compound & space group & functional & static dielectric constant \\
\hline
Sr2GeO4 & Pna2_1 & HSE06 & 13.2 \\